DFT results

Crystal & Space group & System & lab value & Functional & Remark & Result \\
\hline
TiMoTe$_4$ (titanium molybdenum telluride) & P2$_1$/m & under biaxial strain of +1.5% in the (001) plane & - & LDA & - & electronic DOS in a window of about ±0.4 eV centered on the Fermi energy 0.468 states/eV per atom; E(ε) − E(0) 4.793 meV atom⁻¹; average in-plane stress (σ$_{xx}$ + σ$_{yy}$)/2 (tensile > 0) 2.054 GPa \\
rutile vanadium dioxide & - & rutile-type starting structure & formation enthalpy -713 kJ/mol (tetragonal) & MS2 & doubtful: it includes the strain energy of another functional's geometry & ΔE$_f$ -2.58 eV/atom \\
Au$_2$Se$_2$Te & - & ultrathin sheet & - & HSE06 & doubtful: this k-mesh is coarse for a metal & E$_{vac}$ − E$_F$ 5.04 eV \\
BiSi$_3$ (bismuth silicide) & Im-3m & - & - & PBEsol & - & mean atomic volume 20.4 A^3/atom \\